Simulation summary

Mn3Co3SiP2 [#174] was studied in DFT-PBE, where its net spin moment equals 1.11 μB per atom.